When an O atom (bonded to 1 In, 1 Ga and 2 Zn at 1.90 to 2.17 Å) in InGaZnO₄ quenched into the amorphous state at 270 K ps⁻¹ (defect-free, quenched sample 2) is calculated with HSE06 on r2SCAN geometries (remark: such values missed their lab check; a learned potential made the glass), the quadrupole coupling C_Q of ¹⁷O is 2.92 MHz.